Simulation summary

Crystal, System, Theory, Remark, Bond dissociation energy at 0 K [eV]
gas-phase dissociation RhH(chd) → RhH + chd, "chd: 1,3-cyclohexadiene", r²SCAN-D4//ωB97X-D3(BJ), not checked against measurements, 2.35
vapor-phase Mo(C2H4)(CO)4 splitting into neutral Mo(CO)4 and C2H4 fragments, -, ωB97M-V//ωB97X-D3(BJ), not checked against measurements, 1.29